formula	system	method	remark	result
amorphous HfO2 with 6.7 OH/nm²	reaction O-H* + GeCl4 → O-GeCl3* + HCl, 1.19 nm² cell, gas at 10 Pa	transition-state theory on r2SCAN+rVV10	not checked against measurements; one patch of a glass that a learned potential made	Arrhenius activation energy of the gaseous product's desorption step, 250 °C 0.28 eV; log10 of the pre-exponential factor for product desorption in s⁻¹ at 250 °C 14.5; log10 of the rate coefficient for desorption of the gaseous product in s⁻¹ at 250 °C 11.8
clean TiN (100) facet	reaction C4H4N* + H2 → pyrrole + H* at a full inhibitor layer of pyrrole (bound by pyrrole → C4H4N* + ½ H2; 3.9 per nm²), 1.78 nm² cell, gas at 10 Pa	transition-state theory on rev-vdW-DF2//r2SCAN+rVV10	r2SCAN+rVV10 missed its lab check on layers' densities and losses	Arrhenius activation energy of the gaseous product's desorption step, 250 °C 0.59 eV; log10 of the rate coefficient for desorption of the gaseous product in s⁻¹ at 250 °C 12.0
amorphous Si3N4 with 4.3 NH2 and 4.3 NH per nm²	reaction N-H* + Mn(EtCp)2 → N-Mn(EtCp)* + EtCpH (Mn(EtCp)2 = bis(ethylcyclopentadienyl)manganese), 1.16 nm² cell, gas at 10 Pa	transition-state theory on optB88-vdW//r2SCAN+rVV10	not checked against measurements; includes a change of spin, on which the methods differ by about 1 eV; its edge-sharing tetrahedra may be unusually reactive; one patch of a glass that a learned potential made; the slab has a lower form	Arrhenius activation energy of the gaseous product's desorption step, 250 °C 0.83 eV
bare Mo(110)	reaction [C6H5N]H* + InCp → [C6H5N]In* + CpH (InCp = (cyclopentadienyl)indium) at a full inhibitor layer of aniline (bound by aniline → C6H6N* + ½ H2; 2.6 per nm²), 1.54 nm² cell, gas at 10 Pa	transition-state theory on rev-vdW-DF2//r2SCAN+rVV10	not checked against measurements; with estimated vibrations	Arrhenius activation energy of the gaseous product's desorption step, 250 °C 0.54 eV; log10 of the rate coefficient for desorption of the gaseous product in s⁻¹ at 250 °C 11.9
bare (111) face of copper	reaction [C6H6N]* + HfCp2Me2 → Me* + [C6H6N]Hf(C5H5)2Me (HfCp2Me2 = bis(cyclopentadienyl)dimethylhafnium) at a full inhibitor layer of aniline (bound by aniline → C6H6N* + ½ H2; 5.4 per nm²), 1.48 nm² cell, gas at 10 Pa	transition-state theory on r2SCAN+rVV10	not checked against measurements; a surface atom is drawn up, over an unknown barrier; with estimated vibrations	Arrhenius activation energy of the gaseous product's desorption step, 250 °C 1.34 eV; log10 of the pre-exponential factor for product desorption in s⁻¹ at 250 °C 18.9; log10 of the rate coefficient for desorption of the gaseous product in s⁻¹ at 250 °C 6.0
a-Al2O3 with 7.2 F/nm²	reaction [C6H6N]H* + Hf(NMe2)4 → [C6H6N]Hf(NMe2)3* + HNMe2 (Hf(NMe2)4 = tetrakis(dimethylamido)hafnium) at a full inhibitor layer of aniline (bound by aniline → aniline*; 0.9 per nm²), 1.11 nm² cell, gas at 10 Pa	transition-state theory on r2SCAN+rVV10	not checked against measurements; one patch of a glass that a learned potential made; the slab has a lower form; with estimated vibrations	Arrhenius activation energy of the gaseous product's desorption step, 250 °C 0.92 eV; log10 of the pre-exponential factor for product desorption in s⁻¹ at 250 °C 16.3; log10 of the rate coefficient for desorption of the gaseous product in s⁻¹ at 250 °C 7.4
bare (0001) face of ruthenium	reaction [C3H4F3S]* + Ru(tmm)(CO)3 → [C3H4F3S]Ru(tmm)(CO)2* + CO (Ru(tmm)(CO)3 = tricarbonyl(trimethylenemethane)ruthenium) at a full inhibitor layer of CF3C2H4SH (bound by CF3C2H4SH → C3H4SF3* + ½ H2; 5.7 per nm²), less one molecule per cell,, 1.57 nm² cell, gas at 10 Pa	transition-state theory on r2SCAN+rVV10	not checked against measurements; other bonds change too; the reference layer relaxed to a lower form; the separated products may be too high; with estimated vibrations	Arrhenius activation energy of the gaseous product's desorption step, 250 °C 1.72 eV; log10 of the pre-exponential factor for product desorption in s⁻¹ at 250 °C 14.6; log10 of the rate coefficient for desorption of the gaseous product in s⁻¹ at 250 °C -2.0
Cp2MoH2-exposed amorphous TiO2 (4.1 OH·nm⁻²) carrying O-MoH(C5H5)2* from reaction with O-H*, with H2 released	reaction MoH(C5H5)2* + H2 → MoH2(C5H5)2* + H* (with that H on an atom that held the fragment, and then MoC10H12 leaves to the gas), 1.46 nm² cell, gas at 10 Pa	transition-state theory on HSE06-D3(BJ)//r2SCAN+rVV10	not checked against measurements; one patch of a glass that a learned potential made; with estimated vibrations	Arrhenius activation energy of the gaseous product's desorption step, 250 °C 1.38 eV; log10 of the rate coefficient for desorption of the gaseous product in s⁻¹ at 250 °C 4.8
hydroxylated rutile SnO2(110), with 4.7 terminal OH and 4.7 bridging OH per nm²	reaction O-H* + MoCl5 → O-MoCl4* + HCl, 1.29 nm² cell, gas at 10 Pa	transition-state theory on rev-vdW-DF2//r2SCAN+rVV10	not checked against measurements; other bonds change too; sensitive to the slab's thickness	Arrhenius activation energy of the gaseous product's desorption step, 250 °C 0.21 eV; log10 of the rate coefficient for desorption of the gaseous product in s⁻¹ at 250 °C 12.5
O-Co(C5H5)*-modified a-SiO2 (4.1 OH per square nanometre), the chemisorbed product of O-H* + CoCp2 → O-Co(C5H5)* + CpH	reaction Co(C5H5)* + H2 → CoH* + CpH, 1.45 nm² cell, gas at 10 Pa	transition-state theory on optB88-vdW//r2SCAN+rVV10	not checked against measurements; one patch of a glass that a learned potential made; the precursor's own reaction is doubtful; the slab has a lower form	Arrhenius activation energy of the gaseous product's desorption step, 250 °C 2.38 eV; log10 of the rate coefficient for desorption of the gaseous product in s⁻¹ at 250 °C -4.3
disordered RuO2 on Ru(0001) with an OH density of 3.8 nm⁻² (ruthenium native-oxide model)	reaction [C4H9S]* + MoCl5 → Cl* + [C4H9S]MoCl4 at a full inhibitor layer of butanethiol (bound by BuSH + OH* → C4H9S* + H2O; 3.8 per nm²), 1.57 nm² cell, gas at 10 Pa	transition-state theory on rev-vdW-DF2//r2SCAN+rVV10	not checked against measurements; its electronic state is in doubt; one patch of a glass that a learned potential made; with estimated vibrations	Arrhenius activation energy of the gaseous product's desorption step, 400 °C 1.38 eV; log10 of the rate coefficient for desorption of the gaseous product in s⁻¹ at 400 °C 10.5
amorphous InGaZnO4 with 6.9 OH per nm²	reaction O-H* + MoF6 → O-MoF5* + HF (with that O pulled off the surface in the product's settled form), 1.16 nm² cell, gas at 10 Pa	transition-state theory on HSE06-D3(BJ)//r2SCAN+rVV10	not checked against measurements; a lower, reacted state exists; one patch of a glass that a learned potential made; other bonds change too; the slab has a lower form; with estimated vibrations	Arrhenius activation energy of the gaseous product's desorption step, 250 °C 0.86 eV; log10 of the rate coefficient for desorption of the gaseous product in s⁻¹ at 250 °C 8.1